Task: estimate the rev-vdW-DF2//r2SCAN+rVV10 result for BuOH adsorbed on amorphous SiO2 with 4.1 Si-CH3 per nm² (non-dissociative adsorption, θ = 0.69 nm⁻²) (remark: not checked against measurements; one small patch, and a learned potential made the glass).
Answer: adsorption energy (negative if bound) -0.58 eV